Relaxed structures from a DFT study of an As vacancy near the interface of HfO2 on GaAs(110)

They can include metastable forms and reference structures, such as a clean host or a free molecule. Learned potentials proposed many of the starting structures, and made any amorphous part.

A periodic cell (As47Ga48H4Hf39O78, charge -4, net moment 1 μB), relaxed in r2SCAN:
216
Lattice="11.3358 0 0 0 12.0234 0 -0.0142 0.5917 27.5038" pbc="T T T"
As 7.195 0.246 0.038
Ga 8.551 2.368 0.165
As 1.258 0.125 0.321
As 6.949 4.366 0.253
Ga 2.857 2.071 0.456
As 1.335 4.058 0.464
Ga 8.728 10.424 0.52
Ga 8.523 6.175 0.634
Ga 2.686 10.177 0.59
As 1.309 8.096 0.714
As 7.381 8.354 0.672
Ga 2.658 6.038 0.811
Ga 5.94 0.23 2.217
As 4.341 2.132 2.429
As 9.898 2.165 2.416
Ga 5.731 4.177 2.408
As 4.36 10.272 2.383
Ga 0.084 0.232 2.482
As 4.366 6.213 2.513
Ga 5.741 8.255 2.531
Ga 0.039 4.079 2.569
As 9.981 6.128 2.582
As 10.011 10.251 2.585
Ga 11.291 8.188 2.73
As 7.131 0.186 4.402
Ga 2.927 10.239 4.447
As 1.5 0.212 4.485
Ga 2.976 2.18 4.488
Ga 8.603 2.165 4.492
As 7.126 4.144 4.452
As 1.51 4.167 4.532
Ga 2.921 6.18 4.535
As 7.151 8.194 4.527
Ga 8.544 10.226 4.546
Ga 8.536 6.144 4.57
As 1.516 8.203 4.58
Ga 5.731 0.178 6.427
Ga 0.062 0.205 6.521
As 4.315 2.17 6.518
As 9.986 2.208 6.514
Ga 5.737 4.168 6.499
As 4.322 6.18 6.536
As 9.981 6.155 6.545
Ga 5.718 8.193 6.525
As 4.297 10.2 6.479
As 10 10.197 6.515
Ga 0.155 4.176 6.649
Ga 0.054 8.171 6.578
As 7.186 12.193 8.394
As 1.437 0.194 8.543
Ga 2.826 2.246 8.501
As 7.148 4.172 8.5
Ga 2.85 6.093 8.537
As 7.148 8.19 8.502
Ga 2.816 10.201 8.48
Ga 8.576 10.18 8.529
Ga 8.629 2.184 8.589
Ga 8.601 6.18 8.619
As 1.467 8.146 8.562
As 1.38 4.179 8.77
Ga 5.713 12.169 10.339
Ga 5.65 8.241 10.448
As 4.289 2.113 10.472
As 10.185 2.429 10.454
Ga 5.645 4.17 10.467
As 10.061 5.957 10.544
As 4.293 6.222 10.537
Ga 11.295 8.046 10.54
As 4.202 10.216 10.485
As 10.02 10.151 10.522
Ga 11.265 0.255 10.553
Ga 8.58 2.279 12.232
As 7.29 12.201 12.227
Ga 8.382 6.264 12.267
Ga 2.888 2.072 12.518
Ga 1.591 4.086 12.478
As 7.066 4.19 12.451
As 6.986 8.247 12.471
Ga 8.546 10.12 12.473
Ga 2.694 10.171 12.491
Ga 2.917 6.108 12.629
As 1.436 8.098 12.556
As 1.36 12.18 12.609
Ga 5.656 12.082 13.913
Ga 11.155 4.623 13.994
As 9.887 2.307 14.414
As 9.523 6.336 14.435
Ga 11.149 8.201 14.381
As 4.122 10.221 14.416
Ga 5.678 4.148 14.482
Ga 5.648 8.258 14.537
Ga 11.103 12.21 14.539
As 4.324 2.032 14.55
As 9.769 10.187 14.671
As 4.311 6.186 14.782
H 8.636 1.956 15.222
O 1.08 5.123 15.295
O 6.482 11.651 15.581
H 6.578 8.534 15.768
O 7.003 4.117 15.947
O 0.392 8.034 16.304
O 0.102 0.621 16.48
Hf 4.351 11.937 16.576
Hf 8.309 5.581 16.711
Hf 1.528 6.262 16.727
O 8.64 7.914 17.227
O 9.03 3.783 17.324
Hf 10.22 9.07 17.299
O 5.847 1.177 17.449
Hf 10.375 2.277 17.444
O 6.519 6.296 17.415
Hf 7.204 11.58 17.364
O 3.07 1.19 17.463
O 2.711 10.751 17.459
Hf 6.911 2.852 17.583
O 2.852 4.917 17.632
O 3.193 7.501 17.602
O 8.522 1.274 17.682
O 5.065 3.772 17.82
O 5.353 10.51 17.773
O 8.963 10.654 17.803
Hf 4.599 5.959 17.915
O 0.204 5.561 17.975
Hf 1.287 12.186 18.034
O 1.043 2.5 18.122
Hf 3.171 3.041 18.331
Hf 3.68 9.296 18.451
O 8.7 5.944 18.732
O 0.04 10.446 18.677
Hf 7.395 7.562 18.898
O 10.616 7.946 19.043
O 10.798 0.989 19.065
O 5.243 7.773 19.189
Hf 9.321 11.743 19.546
O 7.239 11.802 19.478
O 7.124 3.228 19.618
Hf 10.541 5.914 19.6
O 10.436 3.574 19.701
O 2.117 9.079 19.843
O 7.646 9.274 19.846
O 4.88 5.251 19.926
O 1.903 0.706 19.962
O 4.3 2.16 20.009
O 2.217 3.782 20.007
O 4.164 10.374 20.194
Hf 0.678 2.449 20.376
Hf 0.126 9.168 20.356
Hf 6.25 10.483 20.605
O 7.211 6.844 20.811
O 8.926 1.291 20.908
Hf 8.76 3.447 20.867
Hf 5.495 3.479 20.905
O 0.635 6.405 21.024
O 10.091 10.638 21.064
Hf 3.455 0.619 21.218
O 9.377 5.345 21.22
Hf 5.222 6.798 21.23
O 3.251 7.088 21.426
Hf 2.228 5.186 21.536
O 5.385 12.109 21.568
O 10.012 8.073 21.687
Hf 3.093 9.181 21.715
O 5.256 8.837 21.847
O 0.152 1.304 22.04
O 0.874 3.717 22.09
O 7.183 4.37 22.063
O 4.079 4.322 22.203
O 1.11 8.935 22.217
O 7.495 10.86 22.304
O 3.021 11.081 22.546
O 2.863 1.897 22.56
O 5.856 2.332 22.634
Hf 8.155 6.301 22.568
Hf 9.169 9.61 22.729
Hf 9.65 0.921 22.803
O 9.306 3.006 22.761
Hf 0.165 7.262 23.065
O 5.816 6.541 23.159
O 7.716 8.298 23.326
O 1.749 5.905 23.369
Hf 6.218 12.292 23.354
O 9.967 6.075 23.633
Hf 0.928 2.438 23.716
O 10.004 11.174 23.78
O 7.877 1.16 23.943
Hf 4.204 3.076 23.919
Hf 7.575 3.222 23.924
Hf 5.768 8.653 23.888
O 3.505 8.841 23.927
O 10.238 8.637 24.178
O 5.508 10.62 24.263
O 7.749 5.387 24.446
O 4.561 0.974 24.457
Hf 3.386 11.397 24.54
O 10.695 1.467 24.566
O 1.703 12.476 24.647
O 2.408 3.233 24.813
O 3.986 5.062 24.77
O 0.169 4.241 24.893
O 5.898 3.547 24.957
Hf 5.808 5.694 25.215
O 0.875 7.311 25.155
Hf 2.014 5.266 25.287
O 0.964 9.917 25.304
Hf 9.776 5.055 25.401
Hf 11.285 11.697 25.382
O 8.794 3.352 25.525
O 5.673 7.646 25.552
Hf 2.541 8.561 25.67
Hf 10.72 8.593 26.084
O 3.422 10.339 26.299
O 3.102 6.785 26.408
O 9.711 6.844 26.55
O 10.023 10.46 26.596
H 3.874 2.645 26.781
H 6.467 8.922 26.976

A periodic cell (As47Ga48H4Hf39O78, charge -3), relaxed in r2SCAN:
216
Lattice="11.3358 0 0 0 12.0234 0 -0.0142 0.5917 27.5038" pbc="T T T"
As 7.074 0.129 0.007
Ga 8.238 2.289 0.122
As 1.261 0.119 0.3
As 6.912 4.39 0.28
Ga 2.851 2.067 0.444
As 1.329 4.056 0.44
Ga 8.714 10.388 0.5
Ga 8.528 6.169 0.649
Ga 2.677 10.167 0.58
As 1.298 8.093 0.707
As 7.36 8.327 0.66
Ga 2.641 6.041 0.799
Ga 5.87 0.198 2.228
As 9.834 2.192 2.225
Ga 0.043 0.241 2.423
As 4.312 2.128 2.426
Ga 5.686 4.182 2.436
As 4.327 10.247 2.382
Ga 0.009 4.091 2.519
As 4.329 6.21 2.508
Ga 5.72 8.24 2.53
As 9.969 6.141 2.587
As 9.981 10.258 2.567
Ga 11.277 8.203 2.72
As 1.446 0.222 4.446
As 7.102 0.179 4.375
Ga 8.553 2.17 4.376
As 7.097 4.152 4.446
Ga 2.881 10.243 4.437
Ga 2.939 2.175 4.481
As 1.466 4.154 4.497
Ga 2.877 6.174 4.525
As 7.124 8.192 4.521
Ga 8.517 10.222 4.536
Ga 8.512 6.148 4.572
As 1.484 8.203 4.576
Ga 5.702 0.181 6.414
As 9.947 2.204 6.417
Ga 0.027 0.206 6.496
As 4.282 2.169 6.505
Ga 5.704 4.166 6.499
As 4.286 6.175 6.519
As 9.956 6.154 6.54
Ga 5.679 8.193 6.515
As 4.262 10.207 6.46
As 9.97 10.195 6.503
Ga 0.119 4.168 6.617
Ga 0.025 8.17 6.576
As 7.158 12.189 8.374
As 1.406 0.195 8.519
Ga 2.796 2.244 8.494
Ga 8.597 2.18 8.529
As 7.121 4.172 8.489
Ga 2.816 6.087 8.527
As 7.115 8.188 8.49
Ga 2.788 10.204 8.471
Ga 8.547 10.176 8.521
Ga 8.573 6.18 8.615
As 1.444 8.147 8.553
As 1.341 4.172 8.736
Ga 5.69 12.172 10.329
As 10.158 2.428 10.399
Ga 5.623 8.241 10.442
Ga 11.24 0.257 10.535
As 4.263 2.114 10.465
Ga 5.623 4.168 10.465
As 10.041 5.955 10.535
As 4.267 6.218 10.526
Ga 11.276 8.045 10.536
As 9.999 10.149 10.512
As 4.179 10.22 10.474
Ga 8.567 2.281 12.198
As 7.277 12.202 12.211
Ga 8.366 6.264 12.261
As 7.052 4.19 12.447
Ga 2.88 2.071 12.524
Ga 1.593 4.089 12.522
As 6.966 8.246 12.464
Ga 8.529 10.118 12.468
Ga 2.68 10.181 12.489
Ga 2.906 6.116 12.63
As 1.425 8.104 12.55
As 1.34 12.187 12.596
Ga 5.658 12.083 13.911
Ga 11.134 4.613 14.009
As 9.863 2.303 14.394
As 9.513 6.342 14.43
Ga 11.145 8.202 14.38
As 4.114 10.23 14.415
Ga 5.675 4.147 14.491
Ga 5.639 8.264 14.537
Ga 11.094 12.215 14.535
As 4.324 2.03 14.556
As 9.761 10.19 14.674
As 4.305 6.189 14.79
H 8.602 1.965 15.193
O 1.056 5.099 15.322
O 6.488 11.652 15.583
H 6.575 8.54 15.764
O 7.008 4.121 15.962
O 0.403 8.025 16.3
O 0.117 0.639 16.481
Hf 4.371 11.944 16.574
Hf 8.318 5.583 16.708
Hf 1.549 6.257 16.723
O 8.653 7.938 17.231
O 9.053 3.791 17.323
Hf 10.243 9.081 17.293
Hf 10.398 2.282 17.447
O 6.536 6.308 17.429
Hf 7.222 11.585 17.362
O 3.096 1.195 17.477
O 5.875 1.187 17.452
O 2.733 10.759 17.464
Hf 6.938 2.86 17.602
O 2.879 4.914 17.631
O 3.221 7.507 17.615
O 8.547 1.281 17.698
O 5.378 10.515 17.78
O 8.979 10.66 17.827
O 5.095 3.778 17.852
Hf 4.617 5.963 17.925
O 0.251 5.566 18.005
Hf 1.306 12.195 18.035
O 1.063 2.503 18.134
Hf 3.201 3.044 18.34
Hf 3.703 9.307 18.452
O 8.729 5.96 18.726
O 0.075 10.453 18.666
Hf 7.427 7.576 18.896
O 10.642 7.957 19.041
O 10.815 0.999 19.077
O 5.265 7.774 19.21
O 7.253 11.819 19.487
O 7.159 3.243 19.648
Hf 10.562 5.923 19.604
Hf 9.331 11.762 19.553
O 10.45 3.575 19.723
O 2.148 9.086 19.85
O 7.656 9.278 19.879
O 1.922 0.708 19.97
O 4.336 2.159 20.038
O 2.246 3.777 20.014
O 4.885 5.246 19.958
O 4.186 10.398 20.203
Hf 0.15 9.186 20.344
Hf 0.699 2.451 20.376
Hf 6.27 10.506 20.615
O 7.239 6.833 20.809
Hf 8.786 3.445 20.908
Hf 5.523 3.48 20.932
O 8.94 1.304 20.95
O 0.662 6.394 21.037
O 10.111 10.646 21.058
Hf 3.48 0.608 21.22
O 9.392 5.346 21.227
Hf 5.25 6.821 21.214
O 3.279 7.089 21.446
Hf 2.268 5.181 21.537
O 5.412 12.125 21.606
O 10.044 8.08 21.674
Hf 3.115 9.186 21.718
O 5.277 8.85 21.858
O 0.166 1.309 22.052
O 0.913 3.711 22.099
O 7.213 4.359 22.109
O 4.1 4.287 22.234
O 1.132 8.943 22.219
O 7.529 10.88 22.323
O 2.9 1.874 22.587
Hf 8.166 6.291 22.563
O 3.046 11.076 22.558
O 5.932 2.335 22.694
Hf 9.194 9.61 22.719
Hf 9.675 0.924 22.832
O 9.33 3.022 22.837
Hf 0.199 7.268 23.042
O 5.86 6.528 23.158
O 7.737 8.298 23.32
O 1.78 5.908 23.368
Hf 6.261 12.292 23.385
O 9.987 6.084 23.614
Hf 0.959 2.43 23.715
O 10.037 11.171 23.779
Hf 4.229 3.057 23.947
Hf 5.793 8.661 23.889
O 3.529 8.841 23.934
O 7.918 1.159 24.023
Hf 7.601 3.203 23.986
O 10.248 8.629 24.173
O 5.539 10.618 24.284
O 4.596 0.97 24.486
O 7.807 5.348 24.469
Hf 3.419 11.397 24.544
O 10.722 1.471 24.589
O 1.724 12.459 24.653
O 2.426 3.234 24.822
O 4.01 5.058 24.777
O 0.183 4.248 24.884
O 5.925 3.549 25.003
Hf 5.823 5.701 25.184
O 0.884 7.3 25.15
Hf 2.032 5.27 25.278
O 0.962 9.9 25.314
Hf 9.815 5.109 25.368
Hf 11.307 11.696 25.386
O 5.692 7.64 25.548
Hf 2.55 8.558 25.664
O 8.817 3.391 25.766
Hf 10.732 8.597 26.074
O 3.425 10.333 26.3
O 3.114 6.786 26.407
O 9.75 6.803 26.56
O 10.017 10.454 26.587
H 3.88 2.64 26.779
H 6.452 8.886 26.962

A periodic cell (As47Ga48H4Hf39O78, charge -2, net moment 1 μB), relaxed in r2SCAN:
216
Lattice="11.3358 0 0 0 12.0234 0 -0.0142 0.5917 27.5038" pbc="T T T"
As 7.073 0.128 0.012
Ga 8.236 2.285 0.127
As 1.262 0.118 0.302
As 6.914 4.387 0.283
Ga 2.85 2.065 0.444
As 1.33 4.053 0.448
Ga 8.713 10.386 0.504
Ga 2.677 10.166 0.582
Ga 8.529 6.168 0.65
As 1.3 8.091 0.711
As 7.361 8.325 0.664
Ga 2.641 6.039 0.802
Ga 5.87 0.201 2.23
As 9.839 2.193 2.229
Ga 0.045 0.242 2.423
As 4.313 2.131 2.426
Ga 5.686 4.183 2.433
As 4.33 10.249 2.383
Ga 0.011 4.093 2.525
As 4.331 6.213 2.509
Ga 5.721 8.242 2.53
As 9.973 6.144 2.588
As 9.984 10.261 2.57
Ga 11.279 8.206 2.72
As 1.452 0.226 4.447
As 7.106 0.185 4.378
Ga 8.556 2.175 4.372
As 7.102 4.157 4.442
Ga 2.888 10.249 4.433
Ga 2.941 2.18 4.476
As 1.47 4.16 4.507
Ga 2.879 6.181 4.521
As 7.13 8.197 4.52
Ga 8.52 10.228 4.535
Ga 8.514 6.153 4.565
As 1.489 8.211 4.576
Ga 5.71 0.191 6.413
As 9.956 2.211 6.414
Ga 0.034 0.213 6.492
As 4.289 2.178 6.5
Ga 5.71 4.175 6.486
As 4.294 6.184 6.513
As 9.965 6.165 6.532
Ga 5.689 8.201 6.51
As 4.274 10.216 6.458
As 9.973 10.206 6.505
Ga 0.12 4.177 6.623
Ga 0.03 8.183 6.57
As 7.163 0.184 8.383
As 1.415 0.208 8.518
Ga 8.612 2.197 8.516
Ga 2.8 2.257 8.476
As 7.137 4.182 8.472
Ga 2.821 6.101 8.506
As 1.454 8.163 8.545
As 7.129 8.199 8.49
Ga 2.8 10.217 8.457
Ga 8.556 10.191 8.523
Ga 8.586 6.184 8.594
As 1.352 4.188 8.752
Ga 5.7 12.176 10.337
As 4.28 2.144 10.439
As 10.162 2.438 10.405
Ga 5.657 4.184 10.447
Ga 5.646 8.258 10.443
Ga 11.263 0.272 10.534
As 10.044 5.989 10.533
As 4.289 6.224 10.492
Ga 11.299 8.068 10.526
As 4.184 10.231 10.466
As 10.006 10.169 10.521
Ga 8.569 2.284 12.201
As 7.278 12.211 12.218
Ga 8.375 6.263 12.272
Ga 1.461 4.13 12.365
As 7.061 4.198 12.439
Ga 2.948 2.11 12.502
As 1.425 8.096 12.547
As 6.985 8.259 12.46
Ga 8.545 10.132 12.481
Ga 2.699 10.202 12.477
Ga 2.982 6.13 12.596
As 1.347 12.25 12.61
Ga 5.651 12.09 13.913
Ga 11.11 4.592 14.025
As 9.879 2.321 14.362
As 9.514 6.345 14.434
Ga 11.152 8.195 14.39
As 4.116 10.234 14.405
As 4.318 2.066 14.548
Ga 5.691 4.157 14.482
Ga 5.629 8.257 14.511
Ga 11.103 12.239 14.571
As 9.786 10.2 14.67
As 4.288 6.181 14.751
H 8.653 2.071 15.236
O 1.079 5.113 15.269
O 6.466 11.668 15.588
H 6.544 8.504 15.757
O 6.996 4.127 15.957
O 0.399 8.017 16.298
O 0.097 0.667 16.499
Hf 4.364 11.928 16.592
Hf 8.304 5.593 16.715
Hf 1.546 6.239 16.713
O 8.639 7.936 17.23
O 9.03 3.796 17.322
Hf 10.237 9.073 17.302
O 6.516 6.307 17.429
Hf 7.221 11.598 17.367
O 3.084 1.189 17.467
O 5.859 1.191 17.456
Hf 10.386 2.305 17.522
O 2.728 10.75 17.468
Hf 6.926 2.864 17.606
O 2.871 4.903 17.626
O 3.215 7.49 17.612
O 8.535 1.288 17.703
O 5.37 10.51 17.775
O 8.974 10.66 17.819
O 5.087 3.781 17.855
O 0.222 5.537 17.967
Hf 4.611 5.949 17.964
Hf 1.296 12.189 18.042
O 1.066 2.487 18.157
Hf 3.195 3.032 18.348
Hf 3.695 9.291 18.46
O 8.718 5.962 18.726
O 0.065 10.434 18.666
Hf 7.414 7.576 18.906
O 10.642 7.938 19.034
O 10.81 0.973 19.096
O 5.256 7.771 19.218
O 7.244 11.806 19.484
Hf 10.56 5.909 19.589
Hf 9.323 11.736 19.568
O 7.15 3.236 19.65
O 10.431 3.527 19.683
O 2.144 9.074 19.852
O 7.664 9.276 19.883
O 1.922 0.696 19.973
O 4.331 2.152 20.036
O 2.241 3.771 20.019
O 4.88 5.243 19.964
O 4.186 10.384 20.206
Hf 0.149 9.163 20.349
Hf 0.702 2.434 20.394
Hf 6.266 10.494 20.627
O 7.233 6.824 20.811
Hf 8.779 3.426 20.91
Hf 5.518 3.468 20.942
O 8.931 1.283 20.955
O 0.66 6.387 21.019
O 10.114 10.624 21.063
Hf 3.478 0.601 21.227
O 9.399 5.323 21.211
Hf 5.245 6.809 21.238
O 3.275 7.081 21.449
Hf 2.259 5.175 21.54
O 5.411 12.117 21.607
O 10.039 8.062 21.677
Hf 3.113 9.177 21.726
O 5.278 8.839 21.865
O 0.161 1.297 22.061
O 0.896 3.705 22.097
O 7.215 4.352 22.108
O 4.098 4.288 22.234
O 1.13 8.93 22.22
O 7.527 10.871 22.328
O 2.892 1.875 22.583
Hf 8.173 6.279 22.56
O 3.044 11.07 22.562
O 5.926 2.329 22.694
Hf 9.192 9.596 22.726
Hf 9.668 0.911 22.841
O 9.325 3.01 22.837
Hf 0.196 7.259 23.049
O 5.859 6.519 23.168
O 7.736 8.284 23.321
O 1.771 5.896 23.369
Hf 6.257 12.285 23.39
O 9.988 6.066 23.608
Hf 0.948 2.428 23.724
O 10.032 11.16 23.785
Hf 5.795 8.657 23.898
O 3.529 8.831 23.935
O 7.912 1.152 24.029
Hf 4.224 3.054 23.951
Hf 7.6 3.198 23.994
O 10.249 8.615 24.176
O 5.535 10.613 24.288
O 4.591 0.967 24.485
O 7.807 5.343 24.469
Hf 3.412 11.394 24.55
O 10.714 1.464 24.595
O 1.719 12.458 24.655
O 2.421 3.23 24.823
O 4.006 5.054 24.781
O 0.179 4.24 24.891
O 5.922 3.544 25.003
Hf 5.821 5.695 25.191
O 0.885 7.293 25.153
Hf 2.029 5.266 25.284
O 0.962 9.894 25.315
Hf 9.811 5.104 25.372
Hf 11.304 11.689 25.392
O 5.691 7.635 25.555
Hf 2.551 8.552 25.667
O 8.814 3.386 25.77
Hf 10.734 8.592 26.08
O 3.424 10.329 26.303
O 3.114 6.781 26.411
O 9.75 6.799 26.563
O 10.018 10.448 26.593
H 3.881 2.641 26.78
H 6.451 8.886 26.967

A periodic cell (As47Ga48H4Hf39O78, charge -1), relaxed in r2SCAN:
216
Lattice="11.3358 0 0 0 12.0234 0 -0.0142 0.5917 27.5038" pbc="T T T"
As 7.046 0.134 0.017
Ga 8.208 2.295 0.106
As 1.239 0.122 0.311
As 6.885 4.389 0.283
Ga 2.819 2.073 0.462
As 1.306 4.062 0.461
Ga 8.689 10.383 0.486
Ga 8.502 6.17 0.632
Ga 2.654 10.166 0.574
As 1.278 8.096 0.717
As 7.326 8.325 0.671
Ga 2.618 6.048 0.807
Ga 5.839 0.213 2.229
As 9.807 2.204 2.229
Ga 0.005 0.249 2.418
As 4.28 2.144 2.45
Ga 5.653 4.196 2.428
As 4.3 10.261 2.386
Ga 11.312 4.107 2.523
As 4.298 6.224 2.534
Ga 5.689 8.254 2.538
As 9.939 6.157 2.581
As 9.943 10.268 2.572
Ga 11.247 8.219 2.709
As 7.065 0.205 4.389
Ga 8.513 2.193 4.353
Ga 2.851 10.265 4.423
As 1.413 0.24 4.451
Ga 2.898 2.196 4.489
As 1.434 4.181 4.523
As 7.061 4.176 4.45
Ga 2.84 6.205 4.538
Ga 8.47 6.175 4.539
As 7.084 8.213 4.544
Ga 8.477 10.245 4.535
As 1.45 8.232 4.575
Ga 5.657 0.21 6.411
As 9.912 2.223 6.408
Ga 11.331 0.222 6.484
As 4.238 2.211 6.531
Ga 5.661 4.207 6.484
As 9.924 6.209 6.511
Ga 5.647 8.225 6.539
As 4.234 10.236 6.454
As 9.923 10.227 6.521
Ga 0.03 4.208 6.591
As 4.237 6.205 6.558
Ga 0.004 8.222 6.563
As 7.095 0.2 8.393
Ga 8.491 2.227 8.429
As 1.391 0.215 8.514
Ga 2.767 2.243 8.52
As 7.072 4.23 8.486
Ga 8.51 6.23 8.519
As 1.431 8.212 8.544
As 7.061 8.231 8.545
Ga 2.813 10.241 8.472
Ga 8.518 10.216 8.545
Ga 2.817 6.185 8.594
As 1.347 4.226 8.706
As 9.929 2.247 10.414
Ga 5.67 12.211 10.368
Ga 11.311 0.245 10.543
As 4.251 2.228 10.479
Ga 5.637 4.27 10.497
As 9.924 6.208 10.504
Ga 5.607 8.25 10.546
As 9.979 10.199 10.543
As 4.182 10.265 10.493
As 4.191 6.236 10.637
Ga 0.04 8.18 10.571
Ga 0.023 4.185 10.957
As 7.256 12.223 12.228
Ga 8.512 2.296 12.374
As 7.073 4.252 12.446
Ga 8.435 6.29 12.437
As 7.012 8.267 12.531
Ga 8.546 10.155 12.529
Ga 2.701 10.331 12.496
Ga 3.156 1.895 12.613
As 1.485 8.236 12.574
As 1.307 0.341 12.654
Ga 2.9 6.137 12.814
Ga 0.778 4.976 13.387
Ga 5.672 12.099 13.957
As 9.909 6.076 14.322
Ga 11.147 8.185 14.371
As 4.11 10.28 14.43
As 9.718 2.27 14.53
Ga 5.761 4.245 14.513
As 4.386 2.141 14.636
Ga 5.679 8.344 14.599
Ga 11.017 12.262 14.608
As 9.788 10.178 14.677
As 4.397 6.258 14.867
H 8.499 1.554 15.097
O 1.253 5.033 15.216
O 6.485 11.67 15.605
H 6.602 8.665 15.824
O 7.086 4.149 15.925
O 0.447 8.01 16.272
O 0.135 0.664 16.492
Hf 8.429 5.598 16.692
Hf 1.577 6.194 16.683
Hf 4.412 11.917 16.652
O 8.732 7.851 17.157
Hf 10.296 9.039 17.295
O 9.039 3.795 17.372
O 6.6 6.285 17.404
Hf 7.282 11.606 17.378
O 3.124 1.19 17.476
O 5.911 1.198 17.468
Hf 10.427 2.321 17.505
O 2.767 10.746 17.486
Hf 6.972 2.885 17.596
O 2.897 4.912 17.643
O 3.213 7.484 17.607
O 8.59 1.28 17.703
O 5.123 3.786 17.801
O 5.41 10.519 17.816
O 9.011 10.622 17.809
O 0.191 5.501 17.886
Hf 4.657 5.96 17.901
Hf 1.33 12.193 18.042
O 1.11 2.489 18.149
Hf 3.231 3.04 18.352
Hf 3.709 9.268 18.471
O 8.768 5.949 18.725
O 0.092 10.435 18.674
Hf 7.461 7.55 18.878
O 10.685 7.917 19.022
O 10.86 0.98 19.086
O 5.29 7.748 19.177
Hf 9.388 11.728 19.549
O 7.306 11.799 19.48
O 7.179 3.23 19.642
Hf 10.607 5.87 19.572
O 10.48 3.535 19.689
O 7.677 9.257 19.843
O 4.92 5.225 19.94
O 2.167 9.057 19.855
O 1.956 0.692 19.973
O 4.356 2.158 20.027
O 2.264 3.775 20.019
O 4.203 10.37 20.211
Hf 0.738 2.427 20.398
Hf 0.173 9.146 20.351
Hf 6.293 10.486 20.595
O 7.263 6.815 20.787
O 8.981 1.28 20.941
Hf 8.81 3.419 20.899
Hf 5.549 3.47 20.933
O 0.688 6.379 21.007
O 10.14 10.614 21.059
Hf 3.509 0.596 21.226
O 9.429 5.319 21.198
Hf 5.272 6.798 21.204
O 3.305 7.073 21.443
Hf 2.288 5.173 21.541
O 5.445 12.116 21.58
O 10.062 8.056 21.671
Hf 3.139 9.171 21.73
O 5.304 8.829 21.847
O 0.194 1.291 22.065
O 0.928 3.7 22.104
O 7.243 4.343 22.096
O 4.125 4.283 22.23
O 1.153 8.922 22.221
O 7.541 10.851 22.313
Hf 8.197 6.272 22.541
O 2.918 1.868 22.584
O 3.074 11.069 22.564
O 5.951 2.324 22.692
Hf 9.211 9.593 22.716
Hf 9.694 0.91 22.832
O 9.344 3.005 22.832
Hf 0.211 7.252 23.045
O 5.882 6.51 23.144
O 7.76 8.272 23.308
O 1.791 5.899 23.37
Hf 6.279 12.274 23.371
O 10.007 6.057 23.601
Hf 0.973 2.421 23.727
O 10.049 11.156 23.78
Hf 4.242 3.051 23.942
Hf 5.822 8.652 23.876
O 3.543 8.825 23.933
O 7.931 1.142 24.018
Hf 7.61 3.189 23.976
O 10.261 8.608 24.169
O 5.553 10.606 24.28
O 4.617 0.964 24.48
O 7.827 5.332 24.455
Hf 3.438 11.396 24.549
O 10.732 1.461 24.594
O 1.734 12.445 24.667
O 2.445 3.224 24.83
O 4.017 5.06 24.775
O 0.198 4.236 24.896
O 5.937 3.544 24.996
Hf 5.836 5.696 25.161
O 0.888 7.285 25.158
Hf 2.041 5.264 25.28
O 0.958 9.883 25.328
Hf 9.822 5.099 25.365
Hf 11.309 11.685 25.387
O 5.712 7.632 25.536
Hf 2.556 8.55 25.654
O 8.819 3.386 25.779
Hf 10.729 8.587 26.073
O 3.418 10.327 26.308
O 3.111 6.786 26.428
O 9.734 6.795 26.561
O 10.002 10.443 26.593
H 3.869 2.647 26.82
H 6.401 8.879 26.986
